Computed values

In3 Pd5 Sr2 in Ibam
functional: r2SCAN
formation energy: -0.6 eV per atom

Fe4 Mg1 Ni1 O8 in R3m
functional: r2SCAN+U
formation energy: -1.8 eV per atom

Al1 Co2 Sc8 in C2/m
functional: r2SCAN
formation energy: -0.1 eV per atom

Cl8 H2 Ru1 Tl1 in P-1
functional: r2SCAN+rVV10
formation energy: -0.8 eV per atom

Mo5 Ta1 W2 in I4/mmm
functional: r2SCAN
formation energy: -0.1 eV per atom

Ca4 Rh7 Sn6 in Im-3m
functional: r2SCAN
formation energy: -0.7 eV per atom

Ba1 Rh4 S8 in C2/m
functional: r2SCAN
formation energy: -0.9 eV per atom

Au1 Pd5 Y6 in Immm
functional: r2SCAN
formation energy: -0.9 eV per atom